Simulation summary

Compound & Space group & System & Method & Result \\
\hline
D024 TiPt3 & P63/mmc & +0.5% biaxial strain in the (10-10) plane & GGA-PBEsol & density of states within about 0.4 eV of the Fermi level 0.548 states/eV per atom; energy relative to the unstrained cell 0.959 meV/atom; mean in-plane stress, positive in tension 2.297 GPa \\
Mn2AlGa & P4/mmm & - & PBEsol+DMFT & largest lasting moment of a d shell in the paramagnet 2.637 μB; largest instantaneous moment of a d shell 3.026 μB \\